Computed values

Task: estimate the DFT-PBEsol result for InFeB2O6 (space group R-3) (-1% uniaxial strain along [11-20]) (remark: not the ground state).
Answer: frequency of the lowest Γ-point optical mode (negative values denote imaginary frequencies) 167.7 cm^-1

Q: What does HSE03 give for AgCuS (space group P63/mmc) (constrained to the NaCuS lattice) (remark: without LO-TO splitting)?
A: The highest optical phonon frequency at Γ is 215 cm^-1.

Q: What does DFT (LDA) give for InGa3Al2Sb6 (space group Pmm2) (remark: doubtful: the gap is so narrow that the bands may be inverted)?
A: The electron effective mass m* is 0.03 m0.

Task: estimate the DFT (r2SCAN) result for Ti2AuC (space group R3m).
Answer: volumetric mass density 9.121 g/cm3, average nearest-neighbor distance 2.298 Å, unit-cell parameter a 3.060 Å, c lattice constant 20.53 Å and mean Ti-site bond distance (CN = 3) 2.110 Å

Q: What does DFT (r2SCAN) give for Ga3BNAs3 (space group Cm)?
A: The volume per atom is 17.6 Å³/atom.

Task: estimate the DFT-PBEsol result for BaPt2Zn2 (space group I4/mmm) (shear strain of +3.38% between the [100] and [001] directions).
Answer: mean density of states in a window of roughly ±0.2 eV centred on EF 0.381 states/eV per atom, strain energy per atom 2.630 meV/atom and shearing stress 1.201 GPa

Task: estimate the DFT-PBEsol result for Ag2PtF6 (space group R-3) (shear strain of +2.25% between the [1-100] and [0001] directions).
Answer: frequency of the lowest Γ-point optical mode (negative values denote imaginary frequencies) 32.32 cm^-1, mean electronic dielectric constant ε∞ 3.363 and n∞ (orientational average) 1.834

Task: estimate the LC-ωPBE result for Cs2PdH3Cl (space group Amm2).
Answer: calculated bandgap energy 8.49 eV

Q: What does DFT (r2SCAN) give for Ti3Cu (space group Pm-3n) (constrained to the Ti3Au lattice) (remark: without LO-TO splitting)?
A: The highest optical phonon frequency at Γ is 289 cm^-1.

Q: What does DFT-PBEsol give for YScAl2O6 (space group R-3)?
A: The static dielectric constant is 15.7.

Task: estimate the hybrid DFT (HSE06) result for BaSr2MgAg2 (space group I4mm).
Answer: calculated bandgap energy 0.00 eV

Q: What does DFT-PBEsol give for FrAlTe2 (space group P63/mmc)?
A: The volume per atom is 33.3 Å³/atom.

Q: What does PBEsol+SOC give for Rb2Na2SeTe (space group P4mm)?
A: The volume per atom is 33.4 Å³/atom.

When unstrained CoSn2 (C16 (CuAl2 type), I4/mcm) is measured, a = 6.361, c = 5.452 Å (X-ray diffraction).
Q: What does DFT (r2SCAN) give for CoSn2 (space group I4/mcm) (ε_[110] = +3%, uniaxial)?
A: The unit-cell parameter a is 6.387 Å, the c lattice constant is 5.391 Å, the volumetric mass density is 8.956 g/cm3, the average nearest-neighbor distance is 2.722 Å, the shortest bond length from Co to its first coordination sphere is 2.695 Å and the longest center-to-vertex distance in the Co coordination polyhedron is 2.764 Å.

Task: estimate the PBEsol+DMFT result for Lu2Mn3Fe (space group R-3m).
Answer: largest paramagnetic-state d-shell local moment at long times 1.060 Bohr magnetons, max. instantaneous d moment 2.321 Bohr magnetons and m*/m_band 2.137

Q: What does SevenNet-l3i5 (machine-learned potential) give for ZrTaC (space group R3m)?
A: The volume per atom is 15.7 Å³/atom.

Task: estimate the DFT (r2SCAN) result for ZrCuGa (space group F-43m).
Answer: calculated bandgap energy 0.00 eV

Task: estimate the PBE0 result for HgSiF6 (space group R-3).
Answer: K0 20 GPa

Task: estimate the PET-OMat-S (machine-learned potential) result for Zn2SnSe2S2 (space group C2).
Answer: E_form -0.57 eV per atom

Task: estimate the DFT (r2SCAN) result for SrCuSn (space group P4/nmm).
Answer: volumetric mass density 5.759 g/cm3, average nearest-neighbor distance 2.875 Å, unit-cell parameter a 4.638 Å, c lattice constant 7.234 Å and mean Sr-site bond distance (CN = 10) 3.378 Å

Task: estimate the DFT-PBEsol result for TaRu5Si4 (space group P4/mmm) (-0.75% equibiaxial strain in (110)).
Answer: frequency of the lowest Γ-point optical mode (negative values denote imaginary frequencies) 40.52 cm^-1

Q: What does PET-MAD-S 1.6 (machine-learned potential) give for AgZn2Ga (space group R3m)?
A: The E_form is 0.02 eV per atom.

Task: estimate the r2SCAN+SOC result for Zr8AlIn (space group P4/m).
Answer: mean density of states in a window of roughly ±0.4 eV centred on EF 1.010 states/eV per atom and mixing energy relative to Zr4Al and Zr4In in the I4/m structure -8.629 meV/atom

Task: estimate the hybrid DFT (HSE06) result for Hf3W3Ge2Si (space group P-62m).
Answer: second-order elastic constant C33 280.6 GPa, second-order elastic constant C44 122.0 GPa, Poisson's ratio νH in the Hill approximation 0.285, longitudinal wave speed cL in a polycrystal 4.866 km/s, shear sound speed (polycrystalline) 2.666 km/s and Debye temperature ΘD from the average sound velocity 345.6 K

Task: estimate the DFT (LDA) result for VS (space group Cm) (constrained to the NbS lattice).
Answer: calculated bandgap energy 0.00 eV

Q: What does hybrid DFT (HSE06) give for Ge3SiO8 (space group Pmmm)?
A: The calculated bandgap energy is 4.38 eV.

Q: What does DFT (r2SCAN) give for CsKCaBrI3 (space group Imm2) (remark: doubtful)?
A: The orientationally averaged effective hole mass (harmonic average) is 1.919 m0.

Task: estimate the DFT-PBEsol result for TaAlW6 (space group P4/mmm).
Answer: E_form 0.05 eV per atom

Q: What does hybrid DFT (HSE06) give for MgIr2Ga (space group P4/mmm) (+1.5% equibiaxial strain in (100))?
A: The mean density of states in a window of roughly ±0.2 eV centred on EF is 0.210 states/eV per atom, the average Fermi velocity is 11.10 10⁵ m/s, the strain energy per atom is 7.722 meV/atom and the average of the two in-plane principal stresses (tension taken as positive) is 5.696 GPa.

Q: What does DFT (LDA) give for EuOH (space group R-3m)?
A: The net magnetization is 2.00 μ_B/atom.

Q: What does DFT-PBEsol give for La2AgAuIn2Ga4 (space group C2) (+0.8% biaxial strain in the (001) plane) (remark: without LO-TO splitting)?
A: The highest optical phonon frequency at Γ is 228 cm^-1.

Q: What does PET-OMAD-S (machine-learned potential) give for Nb2Ru (space group I4/mmm) (remark: without LO-TO splitting)?
A: The highest optical phonon frequency at Γ is 242 cm^-1.